Computed values

Task: estimate the r2SCAN+rVV10 result for the reaction HfCp(NMe2)3 → C11H22HfN3* + H* (by C-H scission; HfCp(NMe2)3 = (cyclopentadienyl)tris(dimethylamido)hafnium) at a full inhibitor layer of iodoethane (bound by EtI → C2H4* + I* + ½ H2; 2.7 per nm²) on bare tungsten(110) (1.48 nm² cell) (remark: an unconfirmed saddle; the inhibitors move aside, over an unknown barrier).
Answer: length of the reacting C–H bond in the transition-state structure 2.19 Å, length of the reacting H–W bond in the transition-state structure 1.84 Å and length of the reacting C–W bond in the transition-state structure 3.30 Å

Task: estimate the r2SCAN+rVV10 result for the reaction Hf(NMe2)4 → C8H23HfN4* + H* (by C-H scission; Hf(NMe2)4 = tetrakis(dimethylamido)hafnium) at a full inhibitor layer of aniline (bound by aniline → C6H6N* + ½ H2; 2.6 per nm²), less one molecule per cell, on bare Mo(110) (1.54 nm² cell).
Answer: length of the reacting C–H bond in the transition-state structure 1.51 Å, length of the reacting H–Mo bond in the transition-state structure 1.91 Å and length of the reacting C–Mo bond in the transition-state structure 2.61 Å

Q: What does r2SCAN+rVV10 give for the reaction Ru(EtCp)2 → C14H17Ru* + H* (by C-H scission; Ru(EtCp)2 = bis(ethylcyclopentadienyl)ruthenium) at a full inhibitor layer of 3-hexyne (bound by hexyne → C6H9* + ½ H2; 2.7 per nm²) on bare copper(111) (1.48 nm² cell) (remark: an unconfirmed saddle; the inhibitors move aside, over an unknown barrier)?
A: The length of the reacting C–H bond in the transition-state structure is 1.76 Å, the length of the reacting H–Cu bond in the transition-state structure is 1.59 Å and the length of the reacting C–Cu bond in the transition-state structure is 2.17 Å.

Task: estimate the r2SCAN+rVV10 result for the reaction Hf(NMe2)4 → C8H23HfN4* + H* (by C-H scission; Hf(NMe2)4 = tetrakis(dimethylamido)hafnium) at a full inhibitor layer of trichloro(propyl)silane (bound by Si(nPr)Cl3 → SiC3H7Cl* + 2 Cl*; 1.3 per nm²) on bare ruthenium(0001) (1.57 nm² cell).
Answer: length of the reacting C–H bond in the transition-state structure 1.50 Å, length of the reacting H–Ru bond in the transition-state structure 1.72 Å and length of the reacting C–Ru bond in the transition-state structure 2.29 Å